PBEsol run on adsorbate-free Si(001)-(2x1), band of the wag of AsH2 bonded to Si (one mode per cell) at the reacting site after the step AsH3(g) → AsH2* + H* (at the two atoms of one dimer (bare Si and bare Ge)), 2.4 nm² supercell (remark: the product may have lower forms) finished: harmonic wavenumber = 566 1/cm
rev-vdW-DF2 run on surface-hydroxylated α-Al₂O₃(0001) with bridge-bonded OH at an areal density of 15.3 nm⁻², band of the O-H stretch of OH bonded to two Al (the higher in wavenumber of 2 such; 3 modes per cell) at the reacting site before the step O-H* + SiMe3Cl → O-SiMe3* + HCl, 1.4 nm² supercell (remark: such values missed their lab check in r2SCAN+rVV10) finished: harmonic vibrational frequency (intensity-weighted average) = 3732 1/cm
rev-vdW-DF2 run on α-cristobalite SiO₂(101) at a coverage of 4.9 NH₂ nm⁻², band of the Si-N stretch of NH2 bonded to Hf and Si (mixed with the motion of the slab's own bonds; one mode per cell) at the reacting site after the step N-H* + Hf(NEtMe)4 → N-Hf(NEtMe)3* + HNEtMe, 1.6 nm² supercell (remark: such values missed their lab check in r2SCAN+rVV10; one of several forms of this termination; the product may have lower forms; less sure, as it couples to atoms that were held) finished: harmonic wavenumber = 766 1/cm
PBEsol run on clean Si0.75Ge0.25(001)-2×1, band of the rock of GeH3 bonded to Si (mixed with the motion of the slab's own bonds; 2 modes per cell) at the reacting site after the step GeH4(g) → GeH3* + H* (at the two atoms of one dimer (bare Si and bare Si)), 2.4 nm² supercell (remark: the product may have lower forms) finished: harmonic vibrational frequency (intensity-weighted average) = 450 1/cm
ωB97X-D3(BJ) run on gaseous TeS2, name: tellurium disulfide finished: harmonic vibrational wavenumber (mode 1 of 3, in increasing order) = 164 1/cm, harmonic vibrational wavenumber (mode 2 of 3, in increasing order) = 436 1/cm, harmonic vibrational wavenumber (mode 3 of 3, in increasing order) = 497 1/cm
HSE06 at r²SCAN's lattice run on monoclinic HfO₂, interstitial H atom adjacent to Zr on the Hf site, charge -1, C1 symmetry, local vibrational mode: the 2nd highest of 3 finished: harmonic wavenumber = 1402 1/cm
ωB97X-D3(BJ) run on gaseous AgF2⁻, singlet, anion of: silver difluoride finished: harmonic vibrational wavenumber (mode 1 of 4, in increasing order) = 128 1/cm, harmonic vibrational wavenumber (mode 2 of 4, in increasing order) = 130 1/cm, harmonic vibrational wavenumber (mode 3 of 4, in increasing order) = 389 1/cm, harmonic vibrational wavenumber (mode 4 of 4, in increasing order) = 468 1/cm
HSE06 at r²SCAN's lattice run on C (Fd3̄m), interstitial H atom adjacent to substitutional B, charge 0, C1 but nearly Cs symmetry, local vibrational mode: the 2nd highest of 3 finished: harmonic wavenumber = 2219 1/cm
r²SCAN+rVV10 run on Ge(110) covered with hydrogen except at the reacting site, band of the Ge-H stretch of GeH bonded to three Ge (2 modes per cell) at the reacting site before the step H2S(g) → SH* + H* (at two bonded surface atoms (bare Ge and bare Ge)), 1.4 nm² supercell finished: harmonic vibrational frequency (intensity-weighted average) = 2033 1/cm, anharmonic frequency (Morse estimate) = 1952 1/cm, harmonic frequency with H replaced by D = 1447 1/cm
ωB97X-D3(BJ) run on gaseous AsS2⁻, singlet, anion of: arsenic disulfide finished: harmonic vibrational wavenumber (mode 1 of 3, in increasing order) = 201 1/cm, harmonic vibrational wavenumber (mode 2 of 3, in increasing order) = 516 1/cm, harmonic vibrational wavenumber (mode 3 of 3, in increasing order) = 520 1/cm
rev-vdW-DF2 run on NH₂/NH-terminated β-Si₃N₄(0001) (6.0 NH₂ nm⁻², 6.0 NH nm⁻²), band of the bend of NH bonded to two Si (the lower in wavenumber of 2 such; one mode per cell) at the reacting site after the step N-H* + SiMe2(NMe2)2 → N-SiMe(NMe2)2* + CH4, 1.5 nm² supercell (remark: such values missed their lab check in r2SCAN+rVV10; the product may have lower forms) finished: harmonic wavenumber = 875 1/cm
PBEsol run on otherwise H-terminated 4H-SiC(112̄0), band of the rock of SiH3 bonded to C (mixed with the motion of the slab's own bonds; the higher in wavenumber of 2 such; one mode per cell) at the reacting site after the step SiH4(g) → SiH3* + H* (at two bonded surface atoms (bare Si and bare C)), 1.1 nm² supercell (remark: the product may have lower forms) finished: harmonic wavenumber = 616 1/cm
ωB97X-D3(BJ) run on gaseous PtOBr⁻, triplet, anion of: bromooxoplatinum finished: harmonic vibrational wavenumber (mode 1 of 4, in increasing order) = 125 1/cm, harmonic vibrational wavenumber (mode 2 of 4, in increasing order) = 126 1/cm, harmonic vibrational wavenumber (mode 3 of 4, in increasing order) = 229 1/cm, harmonic vibrational wavenumber (mode 4 of 4, in increasing order) = 848 1/cm
rev-vdW-DF2 run on (NH₂ + H)/AlN(101̄0) at full coverage (one NH₂ atop each surface Al, one H atop each surface N), band of the C-H stretch of CH3 bonded to N (the highest in wavenumber of 3 such; 3 modes per cell) at the reacting site after the step N-H* + Hf(NMe2)4 → N-Hf(NMe2)3* + HNMe2, 0.9 nm² supercell (remark: the product may have lower forms) finished: harmonic vibrational frequency (intensity-weighted average) = 3011 1/cm
ωB97X-D3(BJ) run on gaseous LaOF, name: fluorooxolanthanum finished: harmonic vibrational wavenumber (mode 1 of 3, in increasing order) = 161 1/cm, harmonic vibrational wavenumber (mode 2 of 3, in increasing order) = 488 1/cm, harmonic vibrational wavenumber (mode 3 of 3, in increasing order) = 807 1/cm
r²SCAN+rVV10 run on clean Ru(0001) surface, band of the bend of NH bonded to N and two Ru (the higher in wavenumber of 2 such; one mode per cell) at the reacting site after the step N2H4 → NHNH2* + H* (N2H4 dissociates at a bond to H), 1.0 nm² supercell (remark: such values missed their lab check in r2SCAN+rVV10; the product may have lower forms) finished: harmonic wavenumber = 1331 1/cm, harmonic frequency with H replaced by D = 1037 1/cm
HSE06 at r²SCAN's lattice run on β-Ga2O3 (C2/m), N on O's site, charge -1, at a 4-fold site of O, Cs symmetry, local vibrational mode: the only one, mainly a stretch of Ga-N (remark: its lab check passed, but had no case like this; may lie within the host's longitudinal optical band) finished: harmonic wavenumber = 844 1/cm
ωB97X-D3(BJ) run on gaseous SnBrI⁻, doublet, anion of: bromoiodotin finished: harmonic vibrational wavenumber (mode 1 of 3, in increasing order) = 59 1/cm, harmonic vibrational wavenumber (mode 2 of 3, in increasing order) = 170 1/cm, harmonic vibrational wavenumber (mode 3 of 3, in increasing order) = 204 1/cm
ωB97X-D3(BJ) run on gaseous ReOCl2⁻, singlet, anion of: dichlorooxorhenium finished: harmonic vibrational wavenumber (mode 1 of 6, in increasing order) = 87 1/cm, harmonic vibrational wavenumber (mode 2 of 6, in increasing order) = 158 1/cm, harmonic vibrational wavenumber (mode 3 of 6, in increasing order) = 167 1/cm, harmonic vibrational wavenumber (mode 4 of 6, in increasing order) = 354 1/cm, harmonic vibrational wavenumber (mode 5 of 6, in increasing order) = 357 1/cm, harmonic vibrational wavenumber (mode 6 of 6, in increasing order) = 1014 1/cm